DFT results

r2SCAN, quasi-harmonic to first order gives Mg4CdS5 in R-3m a mean linear thermal expansion coefficient at 300 K from r2SCAN of 16.5 ×10⁻⁶ K⁻¹, a mean αL (r²SCAN, 300–1000 K) of 17.5 ×10⁻⁶ K⁻¹, a mode-averaged Grüneisen parameter at 300 K calculated with the r²SCAN functional of 1.86 and an αV BT (300 K, r²SCAN) of 3.85 MPa/K.
r2SCAN, quasi-harmonic to first order gives ScAg4 in I4/m a mean linear thermal expansion coefficient at 300 K from r2SCAN of 16.7 ×10⁻⁶ K⁻¹, a mean αL (r²SCAN, 300–1000 K) of 17.2 ×10⁻⁶ K⁻¹, a mode-averaged Grüneisen parameter at 300 K calculated with the r²SCAN functional of 2.21 and an αV BT (300 K, r²SCAN) of 5.02 MPa/K.
r2SCAN, quasi-harmonic to first order predicts that Cu4Zn in I4/m, No. 87 has a mean linear thermal expansion coefficient at 300 K from r2SCAN of 15.9 ×10⁻⁶ K⁻¹, a mean αL (r²SCAN, 300–1000 K) of 16.5 ×10⁻⁶ K⁻¹, a mode-averaged Grüneisen parameter at 300 K calculated with the r²SCAN functional of 2.10 and an αV BT (300 K, r²SCAN) of 7.00 MPa/K.
r2SCAN, quasi-harmonic to first order gives Ir7Al in Fm-3m a mean linear thermal expansion coefficient at 300 K from r2SCAN of 7.0 ×10⁻⁶ K⁻¹, a mean αL (r²SCAN, 300–1000 K) of 7.3 ×10⁻⁶ K⁻¹, a mode-averaged Grüneisen parameter at 300 K calculated with the r²SCAN functional of 2.50 and an αV BT (300 K, r²SCAN) of 7.09 MPa/K.
r2SCAN, quasi-harmonic to first order gives GaAsO4 in Cmmm a mean linear thermal expansion coefficient at 300 K from r2SCAN of 8.0 ×10⁻⁶ K⁻¹, a mean αL (r²SCAN, 300–1000 K) of 9.7 ×10⁻⁶ K⁻¹, a mode-averaged Grüneisen parameter at 300 K calculated with the r²SCAN functional of 1.54 and an αV BT (300 K, r²SCAN) of 4.60 MPa/K.
r2SCAN, quasi-harmonic to first order gives Re2Al3Si in P4mm a mean linear thermal expansion coefficient at 300 K from r2SCAN of 7.1 ×10⁻⁶ K⁻¹, a mean αL (r²SCAN, 300–1000 K) of 7.8 ×10⁻⁶ K⁻¹, a mode-averaged Grüneisen parameter at 300 K calculated with the r²SCAN functional of 1.62 and an αV BT (300 K, r²SCAN) of 4.28 MPa/K.
r2SCAN, quasi-harmonic to first order gives CaB2C14 in Cmmm, No. 65 a mean linear thermal expansion coefficient at 300 K from r2SCAN of 4.4 ×10⁻⁶ K⁻¹, a mean αL (r²SCAN, 300–1000 K) of 5.8 ×10⁻⁶ K⁻¹, a mode-averaged Grüneisen parameter at 300 K calculated with the r²SCAN functional of 0.50 and an αV BT (300 K, r²SCAN) of 0.69 MPa/K.
r2SCAN, quasi-harmonic to first order gives MgHfO3 in R3c a mean linear thermal expansion coefficient at 300 K from r2SCAN of 7.4 ×10⁻⁶ K⁻¹, a mean αL (r²SCAN, 300–1000 K) of 8.9 ×10⁻⁶ K⁻¹, a mode-averaged Grüneisen parameter at 300 K calculated with the r²SCAN functional of 1.34 and an αV BT (300 K, r²SCAN) of 3.70 MPa/K.
r2SCAN, quasi-harmonic to first order predicts that MnNiAl2 in I4/mmm, No. 139 has a mean linear thermal expansion coefficient at 300 K from r2SCAN of 16.2 ×10⁻⁶ K⁻¹, a mean αL (r²SCAN, 300–1000 K) of 17.5 ×10⁻⁶ K⁻¹, a mode-averaged Grüneisen parameter at 300 K calculated with the r²SCAN functional of 1.94 and an αV BT (300 K, r²SCAN) of 5.67 MPa/K.
r2SCAN, quasi-harmonic to first order gives fcc thulium a mean linear thermal expansion coefficient at 300 K from r2SCAN of 9.1 ×10⁻⁶ K⁻¹, a mean αL (r²SCAN, 300–1000 K) of 10.2 ×10⁻⁶ K⁻¹, a mode-averaged Grüneisen parameter at 300 K calculated with the r²SCAN functional of 0.77 and an αV BT (300 K, r²SCAN) of 1.09 MPa/K. When Tm (close-packed, P63/mmc) is measured, the Grüneisen parameter is 1.1. When Tm (hcp, P63/mmc) is measured, the linear thermal expansion coefficient is 13.3 10⁻⁶/K (average over directions).
r2SCAN, quasi-harmonic to first order predicts that Y3AlO6 in Cmc21 has a mean linear thermal expansion coefficient at 300 K from r2SCAN of 8.5 ×10⁻⁶ K⁻¹, a mean αL (r²SCAN, 300–1000 K) of 9.8 ×10⁻⁶ K⁻¹, a mode-averaged Grüneisen parameter at 300 K calculated with the r²SCAN functional of 1.57 and an αV BT (300 K, r²SCAN) of 3.77 MPa/K.
r2SCAN, quasi-harmonic to first order gives Y2Ir3Al in R-3m, No. 166 a mean linear thermal expansion coefficient at 300 K from r2SCAN of 8.9 ×10⁻⁶ K⁻¹, a mean αL (r²SCAN, 300–1000 K) of 9.4 ×10⁻⁶ K⁻¹, a mode-averaged Grüneisen parameter at 300 K calculated with the r²SCAN functional of 2.04 and an αV BT (300 K, r²SCAN) of 4.53 MPa/K.